Simulation summary

RPBE on rescaled r2SCAN geometries gives a freestanding (111) thin film (t = 1.33 nm) of Ir (space group Fm-3m, cubic) (at 300 K, for charge transport in the [1-21] direction in a slab of 6 atomic planes) (remark: not checked against measurements) a ballistic conductance per width (Fermi level shifted by -0.2 eV) of 30.8 G₀/nm, a ballistic conductance per width (Fermi level shifted by -0.1 eV) of 30.7 G₀/nm, a ballistic conductance per width (Fermi level shifted by +0.1 eV) of 30.0 G₀/nm and a ballistic conductance per width (Fermi level shifted by +0.2 eV) of 27.8 G₀/nm.

LAK on r2SCAN geometries gives an O atom (bonded to 4 In; 3.16 Å from the defect) at an O vacancy (charge +2; the missing O was bonded to 4 In; nearest metals In at 2.0 Å, In at 2.1 Å, In at 2.3 Å, In at 2.6 Å and In at 3.4 Å) in amorphous In-Zn oxide (In:Zn = 2:1) (remark: such values missed their lab check; a learned potential made the glass) a quadrupole coupling C_Q of ¹⁷O of -2.14 MHz.

DFT-HSE06 predicts that O-vacancy defect in a-In-Ga-Zn-O of metal composition In:Ga:Zn = 2:3:1 (atomic) (number of atoms: 174, sample index: 5) (remark: a learned potential made the glass; not checked against measurements) has a long-range migration barrier from the deepest site (charge +2) of 1.50 eV.

HSE06-D3(BJ)//r2SCAN+rVV10 predicts that the reaction O-H* + Ru(PhEt)(Et-chd) → O-Ru(PhEt)(Et-chd·H)* (Ru(PhEt)(Et-chd) = (1-ethyl-1,4-cyclohexadiene)(ethylbenzene)ruthenium) on hydroxylated monoclinic ZrO2(-111), with 4.5 bridging OH per nm² (1.33 nm² cell) (remark: r2SCAN+rVV10 missed its lab check on barriers; a lower path may exist) has an activation barrier (from the adsorbed state) of 1.47 eV and a transition-state energy (relative to the separated reactants) of 0.12 eV.